{"formula": "Hf2TiC3(10-10)", "sg": "No. 164", "case": "11.1 Å slab", "xc": "PET-MAD-S 1.6 (machine-learned potential)", "E_surf [J/m2]": 4.1}
{"formula": "Li2Pt(11-20)", "sg": "No. 191", "case": "10.4 Å slab", "xc": "PBEsol", "work function φ [eV]": 3.6}
{"formula": "Sc2GeSiO7", "sg": "No. 8", "xc": "PBE", "effective mass of electrons [m₀]": 2.34}
{"formula": "Ga3AlIn2N6", "sg": "No. 157", "xc": "PBEsol", "remark": "doubtful", "εs": 11}
{"formula": "CdSbS2Br", "sg": "C2/m", "case": "neutral Sb vacancy, 30-atom cell, from the pure elements", "xc": "LDA", "ΔEf [eV]": 3.5}
{"formula": "PdGa5", "sg": "No. 140", "xc": "r2SCAN", "remark": "doubtful", "density of states within about 0.4 eV of the Fermi energy [states/eV per atom]": 0.212}
{"formula": "ScMnNi2P2(010)", "sg": "No. 26", "case": "6.9 Å slab", "xc": "PBEsol", "work function φ [eV]": 3.1}
{"formula": "ordered Ge0.5Si0.5O2(100)", "sg": "No. 4", "case": "4.3 Å slab", "xc": "HSE06@PBE", "electron affinity (EA) [eV]": 3.5}
{"formula": "hcp Lu(11-20)", "case": "6.9 Å slab", "xc": "WC", "remark": "doubtful: it includes the strain energy of another functional's geometry", "E_surf [J/m2]": 1.4}
{"formula": "SnHgSe2", "sg": "Cm", "case": "sheet, 2 layers", "xc": "HSE06@PBE", "calculated direct band gap [eV]": 1.822}
{"formula": "TcNi3", "sg": "No. 221", "xc": "PBEsol", "heat of formation [eV atom⁻¹]": 0.1}
{"formula": "B2 RuAl", "case": "neutral aluminum-on-ruthenium antisite (Al_Ru), 32-atom simulation cell", "xc": "TPSS", "density of states within about 0.4 eV of the Fermi energy [states/eV per atom]": 0.619}
{"formula": "ordered Ga0.2Al0.8P0.6As0.4(100)", "sg": "No. 44", "case": "7.9 Å slab", "xc": "HSE06@PBE", "calculated electronic band gap [eV]": 2.0}
{"formula": "CoFe(010)", "sg": "No. 67", "case": "4.0 Å slab", "xc": "PBE", "avg. NN distance rNN [Å]": 2.386, "separation of the film's two opposite outermost atomic planes [Å]": 1.988, "min. internuclear distance [Å]": 2.340}
{"formula": "TaAl", "sg": "Cmmm", "case": "(010) surface, 6.3 Å film", "xc": "r2SCAN", "density of states within about 0.2 eV of the Fermi energy [states/eV per atom]": 0.551}
{"formula": "SnPbSTe(010)", "sg": "No. 8", "case": "8.8 Å slab", "xc": "WC", "calculated direct band gap [eV]": 1.089}
{"formula": "GeSiCSn", "sg": "No. 156", "case": "neutral silicon interstitial (Si_i), 36-atom simulation cell", "xc": "RPBE", "density of states within about 0.4 eV of the Fermi energy [states/eV per atom]": 0.142}
{"formula": "ordered SnS1.5Se0.5", "sg": "No. 44", "case": "neutral missing tin atom (v_Sn) (next to 5 S and 1 Se), 24-atom simulation cell", "xc": "HSE06@PBE", "calculated width of the largest electronic gap close to EF [eV]": 0.775, "calculated HOMO-LUMO gap [eV]": 0.775}
{"formula": "GaSe", "case": "2D sheet", "xc": "SCAN", "electron affinity (EA) [eV]": 3.9}
{"formula": "AgAu4In5", "sg": "Pm", "xc": "PET-MAD-S 1.6 (machine-learned potential)", "Voigt–Reuss–Hill shear modulus [GPa]": 11.60, "Young's modulus (Voigt–Reuss–Hill average) [GPa]": 32.59, "ω_max(Γ) of the simulation cell [cm-1]": 165.2, "Poisson's ratio νH in the Hill approximation": 0.404, "longitudinal sound velocity vl (polycrystalline) [km s⁻¹]": 2.555, "shear sound speed (polycrystalline) [km s⁻¹]": 1.024}
{"formula": "LaYO2I2", "sg": "Imma", "xc": "r2SCAN+rVV10", "bulk modulus K [GPa]": 34}
{"formula": "CsCl-type TiZn(110)", "case": "10.9 Å slab", "xc": "LDA", "remark": "doubtful: it includes the strain energy of another functional's geometry", "E_surf [J/m2]": 2.3}
{"formula": "ordered Al0.5Ga0.5Cl3", "sg": "No. 5", "case": "2D sheet, 1-layer slab", "xc": "PBE+D3(BJ)", "avg. NN distance rNN [Å]": 2.341, "vertical distance between the top and bottom atoms [Å]": 2.706, "lattice constant a [Å]": 6.001}
{"formula": "ordered W0.5Mo0.5S0.5Te1.5", "sg": "No. 12", "xc": "rVV10", "calculated direct band gap [eV]": 0.953}